Calculated properties

compound	symmetry	system	method	remark	result
CrPSe4	-	sheet, +3% biaxial strain in its plane	PET-OMat-S (machine-learned potential)	-	strain energy per atom 11.13 meV/atom; average in-plane stress σ2D (+ tensile, − compressive) 1.492 N/m
ZnGeN2	#160	uniaxial strain ε = +1% along [0001]	PBE	-	strain energy per atom 0.957 meV/atom; tension-positive uniaxial stress 2.522 GPa
zinc-blende GaP	F-43m	+2% uniaxial strain along [110], other dimensions held	GFN1-xTB (tight binding)	-	strain energy per atom 3.483 meV/atom; tension-positive uniaxial stress 2.417 GPa
CuInAl	Amm2	+1.5% uniaxial strain along [100], other dimensions held	CHGNet 0.3.0 (machine-learned potential)	doubtful: it relaxed to a cell whose proportions differ from the given one's by over 8%	strain energy per atom 0.968 meV/atom; tension-positive uniaxial stress 1.134 GPa
ordered Cd0.5Hg0.5S0.5Te0.5	#156	ε_biax = +1.6% in the (0001) plane	PET-OMat-S+D3(BJ) (machine-learned potential)	-	strain energy per atom 3.181 meV/atom; mean in-plane stress σ∥ (positive = tensile) 1.046 GPa
GaAl2Sb2As	#44	ε_biax = +1.5% in the (001) plane	PW91	-	strain energy per atom 3.228 meV/atom; mean in-plane stress σ∥ (positive = tensile) 1.212 GPa
RuCoSnAl	#99	ε_biax = +2% in the (001) plane	CHGNet 0.3.0 (machine-learned potential)	-	strain energy per atom 3.839 meV/atom; mean in-plane stress σ∥ (positive = tensile) 2.038 GPa
MgSnSeTe	#123	uniaxial strain ε = +1.5% along [110]	LDA	-	strain energy per atom 1.849 meV/atom; tension-positive uniaxial stress 1.539 GPa
ordered W0.5Mo0.5PAs	#8	ε_biax = +2% in the (100) plane	PET-OMAD-S (machine-learned potential)	-	strain energy per atom 11.64 meV/atom; mean in-plane stress σ∥ (positive = tensile) 5.922 GPa
HfTi3Si4	Pm	-1% biaxial strain in the (001) plane	PET-OMat-S (machine-learned potential)	-	strain energy per atom 2.633 meV/atom; mean in-plane stress σ∥ (positive = tensile) -2.731 GPa
YSc2In2N5	#71	ε_biax = +0.8% in the (001) plane	PBE	-	strain energy per atom 1.858 meV/atom; mean in-plane stress σ∥ (positive = tensile) 2.887 GPa
ordered Si0.5Ge0.5	#119	(001) biaxial strain, ε∥ = -2.4%, ε⊥ = 0	GFN1-xTB (tight binding)	-	strain energy per atom 16.04 meV/atom; mean in-plane stress σ∥ (positive = tensile) -4.927 GPa
ordered MoTe1.5S0.5	-	nanosheet, ε_biax = +1.2% in plane	SevenNet-0 (machine-learned potential)	-	strain energy per atom 2.644 meV/atom; average in-plane stress σ2D (+ tensile, − compressive) 0.958 N/m
SnSi5C6	#156	(0001) biaxial strain, ε∥ = +2.25%, ε⊥ = 0	PET-OMat-S (machine-learned potential)	-	strain energy per atom 16.45 meV/atom; mean in-plane stress σ∥ (positive = tensile) 9.789 GPa
In2AlP3	#156	ε_biax = +1% in the (11-20) plane	GFN1-xTB (tight binding)	-	strain energy per atom 1.770 meV/atom; mean in-plane stress σ∥ (positive = tensile) 1.169 GPa
beta-SnSe	#63	ε_biax = -2% in the (010) plane	rev-vdW-DF2	-	strain energy per atom 8.578 meV/atom; mean in-plane stress σ∥ (positive = tensile) -2.457 GPa
ordered Zr0.5Ti0.5S2	#164	ε_biax = -1.2% in the (0001) plane	LDA	-	strain energy per atom 3.030 meV/atom; mean in-plane stress σ∥ (positive = tensile) -2.232 GPa
pre-perovskite PbTiO3	I4/m	+1% uniaxial strain along [110]	MACE-MPA-0 (machine-learned potential)	-	strain energy per atom 0.338 meV/atom; tension-positive uniaxial stress 0.691 GPa
TaW2	#69	uniaxial strain ε = +1.2% along [001]	EAM (force field)	-	strain energy per atom 2.379 meV/atom; tension-positive uniaxial stress 3.877 GPa
ordered Cd0.6Hg0.4S0.6Se0.4	#160	(0001) biaxial strain, ε∥ = -1.5%, ε⊥ = 0	r2SCAN	-	strain energy per atom 4.911 meV/atom; mean in-plane stress σ∥ (positive = tensile) -2.008 GPa
ordered W0.5Mo0.5O3	#25	ε_biax = -1.5% in the (001) plane	PBEsol	doubtful	strain energy per atom 9.163 meV/atom
cubic BP	-	uniaxial strain ε = -1.5% along [111]	LDA	-	strain energy per atom 3.460 meV/atom; tension-positive uniaxial stress -6.604 GPa
CsCNS	#62	+2.4% shear deformation between [010] and [001]	PBEsol	-	strain energy per atom 0.056 meV/atom; shear stress 0.031 GPa
Au3Cu2Ag3	#115	ε_biax = -1.5% in the (001) plane	EAM (force field)	-	strain energy per atom 2.621 meV/atom; mean in-plane stress σ∥ (positive = tensile) -1.856 GPa
Nb3CN2	#12	ε_biax = -0.75% in the (001) plane	PET-OMAD-S (machine-learned potential)	-	strain energy per atom 1.905 meV/atom; mean in-plane stress σ∥ (positive = tensile) -3.906 GPa
monoclinic HfO2	P21/c	+0.75% biaxial strain in the (001) plane	PBEsol	-	strain energy per atom 1.603 meV/atom; mean in-plane stress σ∥ (positive = tensile) 3.234 GPa
Ni4SiGe3	Pmn21	+3% uniaxial strain along [001]	PET-OMat-S (machine-learned potential)	-	strain energy per atom 3.472 meV/atom; tension-positive uniaxial stress 2.799 GPa
ordered Sc0.8Al0.2N	#166	uniaxial strain ε = -1.2% along [0001]	PBEsol	-	strain energy per atom 2.124 meV/atom; tension-positive uniaxial stress -5.132 GPa
PtNiSi2	#26	uniaxial strain ε = -1.2% along [010]	PET-OMAD-S (machine-learned potential)	-	strain energy per atom 0.886 meV/atom; tension-positive uniaxial stress -1.853 GPa
AlBN2	#156	ε_biax = +3% in the (0001) plane	PET-MAD-S 1.6 (machine-learned potential)	-	strain energy per atom 25.26 meV/atom; mean in-plane stress σ∥ (positive = tensile) 15.20 GPa
GeSiO4	C2	-1% uniaxial strain along [001]	PET-OMat-S (machine-learned potential)	-	strain energy per atom 0.394 meV/atom; tension-positive uniaxial stress -0.788 GPa
Ti4VCN4	#160	uniaxial strain ε = +0.5% along [0001]	MACE-MPA-0 (machine-learned potential)	-	strain energy per atom 0.255 meV/atom; tension-positive uniaxial stress 1.730 GPa